Calculated properties

Cs3Au2I (space group Immm), -3% uniaxial strain along [001] | HSE06 (remark: without LO-TO splitting) | top zone-centre optical mode: 70 cm^-1
triclinic YLu5WO12 (space group P1) | PBEsol (remark: without LO-TO splitting) | top zone-centre optical mode: 789 cm^-1
tetragonal Pt4Sn (space group I4/m) | HSE06 (remark: without LO-TO splitting) | top zone-centre optical mode: 158 cm^-1
rhombohedral CsLi2BiBr6 (space group R-3) | r2SCAN (remark: without LO-TO splitting) | top zone-centre optical mode: 246 cm^-1